compound; space group; case; method; result; expt.
rock-salt PbSe; -; (001) plane strained biaxially by -1.6%; GGA-PBEsol; "calculated density 8.636 g/cm3; ⟨dNN⟩ 3.000 Å; shortest Pb–neighbor distance in the first coordination shell 3.000 Å; maximum distance from Pb to its first-shell neighbors 3.057 Å; strain along the (001) plane normal 0.263 %"; unstrained PbSe (Fm-3m): density 8.15 g/cm³ (300 K)
rock-salt CaSe; Fm-3m; (001) plane strained biaxially by -1%; GGA-PBEsol; "calculated density 3.981 g/cm3; ⟨dNN⟩ 2.904 Å; shortest Se–neighbor distance in the first coordination shell 2.904 Å; maximum distance from Se to its first-shell neighbors 2.943 Å; strain along the (001) plane normal 0.323 %"; unstrained CaSe (Fm-3m): density 3.82 g/cm³
HfTi3; Pm-3m; -; GGA-PBEsol; "calculated density 7.506 g/cm3; ⟨dNN⟩ 2.932 Å; a-axis lattice constant 4.146 Å; mean Hf–neighbor distance (12 nearest neighbors) 2.932 Å; mean Ti–neighbor distance (12 nearest neighbors) 2.932 Å"; -
anatase-type SnO2; I41/amd; -; GGA-PBEsol; "calculated density 6.065 g/cm3; ⟨dNN⟩ 2.064 Å; a-axis lattice constant 4.014 Å; c lattice constant 10.25 Å; shortest Sn–X distance (X any atom) 2.064 Å"; SnO2 (P42/mnm): density 6.95 g/cm³ (298 K)
Ti3NbCN3; P4mm; -; r²SCAN; "calculated density 6.041 g/cm3; ⟨dNN⟩ 2.109 Å; a-axis lattice constant 3.049 Å; c lattice constant 8.589 Å; ⟨dNN⟩ (Nb site, 6-fold coordination) 2.168 Å"; -
TiHfCO; P4/mmm; -; GGA-PBEsol; "calculated density 9.823 g/cm3; ⟨dNN⟩ 2.191 Å; a-axis lattice constant 3.099 Å; c lattice constant 4.477 Å; ⟨dNN⟩ (O site, 6-fold coordination) 2.207 Å"; -
BaPb3Se4; Pm-3m; -; GGA-PBEsol; "calculated density 7.388 g/cm3; ⟨dNN⟩ 3.114 Å; a-axis lattice constant 6.228 Å; mean Ba–neighbor distance (6 nearest neighbors) 3.114 Å; mean Pb–neighbor distance (6 nearest neighbors) 3.114 Å"; -
AgCuSn3; P3m1; -; GGA-PBEsol; "calculated density 7.881 g/cm3; ⟨dNN⟩ 2.758 Å; a-axis lattice constant 4.392 Å; c lattice constant 6.654 Å; mean first-shell distance at the Sn site 3.116 Å"; -
TiTaNb2; Fm-3m; -; r²SCAN; "calculated density 9.697 g/cm3; ⟨dNN⟩ 2.846 Å; a-axis lattice constant 6.573 Å; ⟨dNN⟩ (Nb site, 8-fold coordination) 2.846 Å"; -
zinc-blende CdTe; -; -; GGA-PBEsol; "calculated density 5.804 g/cm3; ⟨dNN⟩ 2.815 Å; a-axis lattice constant 6.500 Å; shortest Cd–X distance (X any atom) 2.815 Å"; density 5.86 g/cm³ (cubic), a = 6.48 Å (β, cubic)
Zr4C3N; Pm-3m; -; GGA-PBEsol; "calculated density 6.883 g/cm3; ⟨dNN⟩ 2.322 Å; a-axis lattice constant 4.643 Å; mean C–neighbor distance (6 nearest neighbors) 2.322 Å; mean N–neighbor distance (6 nearest neighbors) 2.322 Å"; -
CaCuN; P63/mmc; -; r²SCAN; "calculated density 4.917 g/cm3; ⟨dNN⟩ 2.285 Å; a-axis lattice constant 3.567 Å; c lattice constant 7.208 Å; ⟨dNN⟩ (N site, 3-fold coordination) 2.060 Å"; -